Computed values

Compound & Symmetry & Case & Functional & Energy of formation [eV] \\
\hline
orthorhombic Cu$_2$KS$_3$ & Cmcm & neutral vacancy on the Cu sublattice (VCu), Cu-rich & DFT (r2SCAN) & 1.11 \\